DFT results

orthorhombic tridymite (silicon dioxide) (C2221), ε_[100] = +0.5%, uniaxial by DFT-PBEsol -> conduction-band effective mass 0.55 m_0; vs measured: SiO2 (amorphous): electron mass = 0.5 m_e (film, tunnelling effective mass, thermally grown thin oxide, Fowler-Nordheim tunnelling)
monoclinic InGaAl2N4 (Cm) by DFT-PBEsol -> conduction-band effective mass 0.19 m_0
orthorhombic Zn5S3SeTe (Imm2), -1.5% biaxial (001) strain at constant perpendicular cell length by DFT-r2SCAN -> conduction-band effective mass 0.17 m_0
Na4SnO3 (Cc), -0.8% biaxial strain in the (100) plane by GLLB-SC -> conduction-band effective mass 1.41 m_0